HSE06 gives a defect pair of C on the Al site and Ge on the Al site in α-Al2O3 in R-3c (charge +1, spin 1/2, about C3 symmetry, nucleus: Al with 6 O at 1.88 to 1.96 Å, 2.75 Å from the atom with the most spin) (remark: the isotropic part lacks core polarization) a principal ²⁷Al hyperfine value (smallest in size) of -3.64 MHz, a principal ²⁷Al hyperfine value (middle in size) of -8.38 MHz and a principal ²⁷Al hyperfine value (largest in size) of -8.38 MHz. DD-PBE0 on HSE06 geometries predicts that a defect pair of Si on the La site and Zr on the La site in A-La2O3 (charge +1, spin 1/2, about Cs symmetry, nucleus: La with 7 O at 2.40 to 2.66 Å, 4.01 Å from the atom with the most spin, mean of 2 alike) (remark: hardly checked against measurements for such a metal; this charge is never the stable one; the isotropic part lacks core polarization) has an isotropic ¹³⁹La hyperfine coupling a of 20.6 MHz and an axial ¹³⁹La hyperfine coupling b (A∥ = a + 2b) of 0.89 MHz. HSE06 predicts that a defect pair of B on the Ga site and Sc on the Ga site in α-GaN (lowest-energy configuration for each charge state) (remark: not checked against measurements) has a transition level above the valence band top at a hydrostatic volume change of -1.5% (+1/0) of 0.294 eV, a transition level above the valence band top at a hydrostatic volume change of +1.5% (+1/0) of 0.565 eV, a transition level above the valence band top at -2% biaxial strain in the (001) plane (+1/0) of 0.026 eV, a transition level above the valence band top at +2% biaxial strain in the (001) plane (+1/0) of 0.702 eV, a transition level above the valence band top at -1% strain under uniaxial stress along [100] in the most favourable orientation (+1/0) of 0.388 eV and a transition level above the valence band top at +1% strain under uniaxial stress along [100] in the most favourable orientation (+1/0) of 0.499 eV. harmonic transition-state theory on optB88-vdW//rev-vdW-DF2 gives Si3H8* ⟶ SiH3SiH2* + SiH3* on Co/Si-terminated CoSi(100) with a CH2CHCH2 areal density of 3.4 per nm² (slab cell with a surface area of 1.17 nm²) (remark: the same calculation in rev-vdW-DF2 missed its lab check on clean surfaces' barriers; the barrier may be far too high, as the path may not begin at the reactant's lowest pose; the layer rearranges into a higher form than its reference, and a lower one may exist; a lower path, on which other bonds change too, may exist) a log10 of the reaction probability per collision from the gas (300 °C, if the layer doesn't block it) of -16.1.